Simulation summary

Crystal & Theory & Remark & Adsorption energy referenced to the isolated gas-phase atom (negative if bound) [eV] \\
\hline
isolated Ru adatom on Ir(111) under 3% biaxial compressive strain & r²SCAN+rVV10 & this method missed its lab check on metal adatoms & -4.710 \\
Ru adatom on Ru(1 ML)/Mo(110), pseudomorphic & PBEsol & the same calculation in r2SCAN+rVV10 missed its lab check on metal adatoms; probably depends on the cell's size; the added element's arrangement is assumed & -6.514 \\
a single Rh adatom on one layer of pseudomorphic Ru on Rh(111) & r²SCAN+rVV10 & this method missed its lab check on metal adatoms; the program warned about an electronic state; the slab's magnetism may be an artefact; the added element's arrangement is assumed & -5.143 \\
a single Cu adatom on one layer of pseudomorphic W on Ta(110) & RPBE & the same calculation in r2SCAN+rVV10 missed its lab check on metal adatoms; the added element's arrangement is assumed & -3.017 \\
a single Ru adatom on Cu(111) with Mn in a quarter of its top layer & PBEsol & the same calculation in r2SCAN+rVV10 missed its lab check on metal adatoms; functionals disagree on its spin; the added element's arrangement is assumed & -4.892 \\
lone Mo adatom on the Pb-alloyed W(110) surface, with Pb in 25% of top-layer sites & RPBE & the same calculation in r2SCAN+rVV10 missed its lab check on metal adatoms; the adatom is metastable, as it's lower once it enters or rearranges the surface; the added element's arrangement is assumed & -4.224 \\
single Ni adatom on monolayer MoS2 under 1.5% of biaxial tension & r²SCAN+rVV10 & this method missed its lab check on metal adatoms & -3.331 \\
a single Mg adatom on bare TiN(111), ending in Ti & r²SCAN+rVV10 & this method missed its lab check on metal adatoms; the program warned about an electronic state; the slab's magnetism may be an artefact & -2.185 \\